Simulation summary

Y4Al3GaO12 in P-1 / hybrid DFT (HSE06) / formation energy referenced to the Pnma phases of YGaO3 and YAlO3 4.647 meV per atom